Computed values

| Compound | Symmetry | System | Theory | Remark | Result |
|---|---|---|---|---|---|
| wurtzite ZnO doped with Zr (2.08% of cation sites), charge-compensated by cation vacancies (2.08% of cation sites) | - | stress-free, Zn$_{46}$ZrO$_{48}$ SQS supercell, one configuration | r2SCAN+rVV10 | - | mean Bader charge of Zn 1.29 e; mean Bader charge of Zr 2.58 e; mean Bader charge of O -1.29 e |
| 4H-SiC(000-1), with one H on each top C atom, after adsorbing 4.1 H per nm² | - | reaction 1/2 H2(g) → H(surface), 0.98 nm² cell | r2SCAN+rVV10 | this method missed its lab check on metals; a rebuilt layer, which a real surface needn't reach; on the hexagonally stacked one of this polytype's two terraces | mean reaction energy (from zero up to this coverage) 0.34 eV; mean reaction energy (from 2.0 per nm² up to this coverage) 0.35 eV |
| gaseous ruthenium tetroxide (RuO4) | - | O atom (bonded to Ru; one of 4 alike), isolated-molecule calculation | all-electron r2SCAN ΔSCF on r2SCAN+rVV10 geometries | its lab check passed, but lacked some of these elements | core-level O 1s binding-energy shift (relative to O bonded to 2 H in gaseous H2O) -0.62 eV |
| a-Ga-Zn-O (cation ratio Ga:Zn = 1:1) | - | O atom (neighbours Ga at 1.84 Å (which has 3 O), Ga at 1.84 Å (4 O), Ga at 1.92 Å (5 O); 3.07 Å from the defect) at an O vacancy (charge +1; the missing O was bonded to 2 Ga and 1 Zn; nearest metals Ga at 1.6 Å, Ga at 2.0 Å, Zn at 2.4 Å, Zn at 3.1 Å and Zn at 3.2 Å) | r²SCAN | a learned potential made the glass; this form is never the stable one in HSE06 | net s spin on the atom (in its PAW sphere) 0.005 electrons; net p spin on the atom (in its PAW sphere) 0.059 electrons |
| a-In-Zn-O (cation ratio In:Zn = 1:5) | - | Zn atom (bonded to 4 O; to 5 O without the defect; 3.73 Å from the defect) at interstitial H (charge -1; as H on metal; nearest metals Zn at 1.6 Å, Zn at 1.6 Å, Zn at 2.6 Å, Zn at 2.7 Å and Zn at 2.9 Å) | LAK on r2SCAN geometries | such values missed their lab check; a learned potential made the glass; the structure isn't a minimum in HSE06; usually not the lowest form at this charge; includes a lasting rearrangement of the glass | quadrupole coupling C_Q of ⁶⁷Zn -20.4 MHz |
| a-HfF$_4$ | - | reaction Hf(OCH3)2* + F* + CH3OH(g) → Hf(OCH3)3* + HF(g) at a top Hf atom (originally bonded to 6 F), 1.39 nm² surface cell | r2SCAN+rVV10 | not checked against measurements; one site of one small amorphous model | reaction energy of the ligand's uptake 0.31 eV |
| polar orthorhombic (Pca21) HfO$_2$ with Ti on 12.5% of the cation sites | - | (111) film, ε$_{xx}$ = ε$_{yy}$ = -2%, single SQS cell (Hf$_{28}$Ti$_4$O$_{64}$) | r2SCAN+rVV10 | - | mean polar displacement of the anions from their fluorite sites 0.302 Å |
| amorphous 1:3:6 indium-gallium-zinc oxide | - | O atom (neighbours Zn at 2.03 Å (which has 4 O), Zn at 2.03 Å (4 O), In at 2.14 Å (5 O), In at 2.19 Å (4 O); 3.0 Å from the defect) at an O vacancy holding one H (charge 0; as H on metal; the missing O was bonded to 3 In and 1 Zn; nearest metals Zn at 2.3 Å, In at 2.3 Å, In at 2.3 Å, In at 2.6 Å and In at 3.0 Å) | r²SCAN | a learned potential made the glass; it may ionize in a larger cell; this form is never the stable one in HSE06 | net s spin on the atom (in its PAW sphere) 0.018 electrons; net p spin on the atom (in its PAW sphere) 0.043 electrons |
| o-HfO$_2$ | Pca2$_1$ | defect pair of Mg replacing Hf and N replacing O, charge +2, spin 1/2, on the O site with 3 Hf at a mean 2.10 Å, about C1 symmetry, nucleus: Mg with 6 O at 1.93 to 2.36 Å and 1 N at 2.29 Å, part of the defect, 2.29 Å from the atom with the most spin | PBEsol on HSE06 geometries | the electron may be partly the host's own | quadrupole coupling eQVzz/h of ²⁵Mg 12.2 MHz; net spin on the atom (in its Voronoi cell) 0.007 electrons |
| titanium boride (TiB$_2$) | P6/mmm | Au replacing Ti | r²SCAN | - | Bader charge of Au -0.04 e; magnetic moment of Au 0 μB; relaxation volume 5.9 Å³; shortest Au-B distance 2.45 Å; shortest Au-Ti distance 3.01 Å |
| diffusion of the Cu vacancy along the Σ5 (310)[001] symmetric tilt grain boundary in θ-CuAl2 | - | - | RPBE | not checked against measurements | migration barrier (along [001]) 0.92 eV; migration barrier (along [1-30]) 1.70 eV; migration barrier in the easiest direction minus the bulk's 0.26 eV; migration barrier in the easiest direction minus the bulk's, plus the segregation energy 0.00 eV |
| GeO$_2$ (amorphous) | - | one NH3 molecule, at the bottleneck of one simulation cell, centered 2.81 Å from the nearest atom of the unperturbed glass, shortest guest–host contact H···O 2.24 Å | transition-state theory on r2SCAN+rVV10 | not checked against measurements; a learned potential made the glass; one of the path's saddles is unconfirmed, so the barrier may be too low; a lower path may be missing; uncertain by an order of magnitude or more; a real film may be far more permeable | log10 of the permeability in mol/(m s Pa) (that cell's, dilute gas, 200 °C) -12.1; log10 of the permeability in mol/(m s Pa) (that cell's, dilute gas, 400 °C) -12.6 |
| clean θ-TaN(0001) (Ta-terminated) | - | ordered monolayer of the phosphonic acid C10H6F17O3P (R-PO(OH)2 → RPO3H* + ½ H2, R = 1H,1H,2H,2H-perfluorodecyl), 2-molecule cell, 3.84 molecules/nm² | BEEF-vdW on rev-vdW-DF2 geometries | this kind of calculation missed its lab check; such changes were mostly too negative; a head's P has sunk onto the metal, so it's no plain phosphonate; a packing that reacted further is lower, so the layer may not last; a proton has passed between the heads, so the equation gives their average form | change in work function on coating -0.06 eV |
| a Si dangling bond (backed by three C) near the interface of SiO2 on 4H-SiC(11-20) | - | 0.8 Å into the 4H-SiC from interface 1, total charge 0, reaction: Si-H + H2O → Si-OH + H2 | HSE | one path at one site in one model; the reactants have a lower arrangement; the products have a lower arrangement; not checked against measurements | reaction energy (final less initial state) 1.17 eV |
| gaseous SiH3OO | - | name: silylperoxyl radical | G0W0@ωB97X-D3(BJ)//ωB97X-D3(BJ) | not checked against measurements | binding energy of occupied level 1 (counted from the highest, with levels of like energy grouped) 10.8 eV; binding energy of occupied level 2 (counted from the highest, with levels of like energy grouped) 11.4 eV; binding energy of occupied level 3 (counted from the highest, with levels of like energy grouped) 11.7 eV; binding energy of occupied level 4 (counted from the highest, with levels of like energy grouped) 13.1 eV; binding energy of occupied level 5 (counted from the highest, with levels of like energy grouped) 13.5 eV; binding energy of occupied level 6 (counted from the highest, with levels of like energy grouped) 13.6 eV |
| atomic P on the Si-terminated hexagonal MoSi2(10-11) surface | - | P areal density 1.4 nm⁻², minimum-energy site | rev-vdW-DF2 | - | largest displacement of a host atom 0.15 Å; strain energy of the host lattice 0.21 eV |
| zinc-blende InP | F-43m | Sn on In's site next to interstitial H, charge 0, C3v symmetry, local vibrational mode: the 2nd highest of 4, a bend or wag of H across its bond to P, 2-fold degenerate | r²SCAN | - | isotope shift of the harmonic wavenumber (D in place of the defect's H) -216.9 cm-1; harmonic H/D wavenumber ratio (D in place of the defect's H) 1.390 |
| B- and P-doped silica glass with B:P:Si = 3:2:14 (simulated as Si$_{28}$B$_6$P$_4$O$_{75}$) | - | reaction Si-O + H2S → Si-SH + H-O of one molecule with one Si-O bond, attack on the Si of an SiO4 unit at one 1.62 Å bond chosen for a low saddle point, leaving O shared by 2 Si with a bridging angle of 144° | rev-vdW-DF2 on r2SCAN+rVV10 geometries | the same calculation in r2SCAN+rVV10 missed its lab check on reaction energies; the glass is a bond-switching model | reaction energy (from the free gas and the empty glass, negative if favourable) 0.54 eV |
| Ge(111) bearing one Cl per top Ge atom, following adsorption of 1.6 Cl per nm² | - | reaction 1/2 Cl2(g) → Cl(surface), 1.25 nm² surface cell | r2SCAN+rVV10 | this method missed its lab check on metals; a rebuilt layer, which a real surface needn't reach | mean reaction energy (from zero up to this coverage) -0.58 eV |
| rhenium cluster (n = 3) on a bare TiC(100) substrate | - | not reacted with the substrate | RPBE | the same calculation in r2SCAN+rVV10 missed its lab check | energy of the heaped or upright form less the flat-lying form 1.97 eV |
| gaseous Si(NMe2)2(OMe) | - | name: bis(dimethylamido)(methoxo)silicon | binary-encounter-Bethe (BEB) theory on G0W0 levels//ωB97X-D3(BJ) | not checked against measurements | total electron-impact ionization cross section at 50 eV 24.1 Å²; total electron-impact ionization cross section at 70 eV 25.5 Å²; total electron-impact ionization cross section at 100 eV 24.8 Å²; total electron-impact ionization cross section at 200 eV 19.7 Å²; total electron-impact ionization cross section at 500 eV 11.5 Å²; total electron-impact ionization cross section at 1000 eV 6.97 Å² |
| the reaction TiCpCl3* → Ti(cyclo[CCHCHCHCH])Cl3* + H* on Si-terminated C54-TiSi2(111) precovered with 17.6 Ti per nm² | - | 1.36 nm² cell | harmonic transition-state theory on rev-vdW-DF2 | this method missed its lab check on clean surfaces' barriers; only an estimate, as no saddle converged; may be too fast, as any rise to the separated fragments isn't counted; further bonds break past the saddle | log10 of the reaction probability per collision from the gas (300 °C) 0.0 |
| the aqueous cleavage of the Si-Si bond of SiH-Si under the dimer of a nine-atom cage cut from Si(100) and capped with H (a cluster model of silicon) by HF2⁻ | - | 3 further explicit waters, etchant at 1 mol/L, an alternative to the lowest path found, associative path | LC-ωPBE-D3(BJ)/SMD//B3LYP-D4 | this method missed its lab check; rough, as a constrained structure stands in for a saddle | Gibbs energy barrier at 25 °C (largest rise from the reactants or any minimum reached first) 124.1 kJ/mol |
| ligand-exchange reaction SiH(CH$_3$)$_3$(g) + SiH$_3$N(CH$_3$)$_2$(g) → SiH(CH$_3$)$_2$(N(CH$_3$)$_2$)(g) + SiH$_3$CH$_3$(g) | - | - | transition-state theory with Eckart tunneling on r2SCAN-D4//ωB97X-D3(BJ) | not checked against measurements | log10 of the rate constant in cm³ molecule⁻¹ s⁻¹ (100 °C, high-pressure limit) -43.2; log10 of the rate constant in cm³ molecule⁻¹ s⁻¹ (200 °C, high-pressure limit) -37.5; log10 of the rate constant in cm³ molecule⁻¹ s⁻¹ (300 °C, high-pressure limit) -33.8; log10 of the rate constant in cm³ molecule⁻¹ s⁻¹ (400 °C, high-pressure limit) -31.2 |
| H_i close to the Si(001)–HfO$_2$ boundary | - | 0.7 Å into the amorphous HfO2 from interface 1, the upper (001) face of Si against HfO2, bonded to 1 O at charge +1, bonded to 1 Hf + 1 Si at charge -1 | HSE | one site in one model; its depth differs with its charge | net spin moment (charge state +1) 0.00 μB; length of the H atom's shortest bond, to O (charge state +1) 0.965 Å; intrinsic atomic orbital (IAO) charge of the H atom (charge state +1) 0.38 e |
| Ru(0001) surface with a 1/4 ML p(2×2) oxygen adlayer in hcp hollow sites | - | C atom (bonded to 2 H, N and C) of intact adsorbed (3-aminopropyl)triethoxysilane, coverage 0.57 × 10¹⁴ cm⁻² | r2SCAN ΔSCF on r2SCAN+rVV10 geometries | its lab check passed, but had no case like this | core-level C 1s binding energy (from the Fermi level, calibrated to one measured line) 285.90 eV |
| individual B atom on the (111) surface of Ni | - | - | transition-state theory on RPBE | the same calculation in r2SCAN+rVV10 missed its lab check on barriers | rate per path of hopping in the easiest direction (25 °C) 5.5e+09 s⁻¹; rate per path of hopping in the easiest direction (100 °C) 2.5e+10 s⁻¹; rate per path of hopping in the easiest direction (250 °C) 1.4e+11 s⁻¹; rate per path of hopping in the easiest direction (400 °C) 3.6e+11 s⁻¹ |
| a-In-Ga-O (cation ratio In:Ga = 1:5) | - | Ga atom (bonded to 5 O; 3.98 Å from the defect) at an O vacancy (charge +2; the missing O was bonded to 1 In and 2 Ga; nearest metals Ga at 2.2 Å, Ga at 2.4 Å, Ga at 2.8 Å, Ga at 2.8 Å and In at 2.9 Å) | HSE06 on r2SCAN geometries | such values missed their lab check; a learned potential made the glass | quadrupole coupling C_Q of ⁷¹Ga -19.6 MHz |
| wurtzite ZnO | P6$_3$mc | defect pair of Li replacing Zn and S replacing O, most stable configuration of each charge state | DD-r2SCAN | not checked against measurements | relaxation volume (charge -1, Fermi level at the valence band top) 7.6 Å³; relaxation volume (charge -1, Fermi level at the conduction band bottom) 5.1 Å³; slope of the formation energy with tensile biaxial strain in the (001) plane (charge -1, Fermi level at the valence band top) -66 meV/%; slope of the formation energy with tensile strain under uniaxial stress along [100] (charge -1, Fermi level at the valence band top, minimum over orientations) -21 meV/%; slope of the formation energy with tensile strain under uniaxial stress along [100] (charge -1, Fermi level at the valence band top, maximum over orientations) -12 meV/% |
| amorphous In-Ga-Zn oxide (In:Ga:Zn = 2:3:1) | - | Zn atom (neighbours O at 1.85, 1.96 and 2.04 Å; H at 1.65 Å; nearest metal Zn at 2.68 Å; 1.65 Å from the defect) at an O vacancy holding one H (charge +1; as H on metal; the missing O was bonded to 1 In, 1 Ga and 2 Zn; nearest metals Zn at 1.9 Å, Zn at 2.0 Å, Ga at 2.1 Å, In at 2.4 Å and In at 3.3 Å) | r²SCAN | not checked against measurements; a learned potential made the glass; without the cell's charged background, about 0.2 eV higher per unit of positive charge; with the core hole its sign may differ | initial-state Zn 1s binding-energy shift (relative to its element's mean in the defect-free film) 0.68 eV; initial-state Zn 1s binding-energy shift (relative to the same atom without the defect) 0.69 eV |
| bond-breaking step NH$_3$* → NH$_2$* + H* on iodine-precovered molybdenum (110), 6.2 I nm⁻² | - | surface cell area 1.12 nm² | rev-vdW-DF2 | not checked against measurements | reaction energy (each species adsorbed separately) -0.57 eV |
| gaseous SrCl2 | - | name: strontium dichloride | binary-encounter-Bethe (BEB) theory on G0W0 levels//ωB97X-D3(BJ) | not checked against measurements | total electron-impact ionization cross section at 12 eV 0.918 Å²; total electron-impact ionization cross section at 15 eV 3.28 Å²; total electron-impact ionization cross section at 20 eV 6.26 Å²; total electron-impact ionization cross section at 30 eV 9.60 Å²; total electron-impact ionization cross section at 50 eV 11.6 Å²; total electron-impact ionization cross section at 70 eV 11.5 Å² |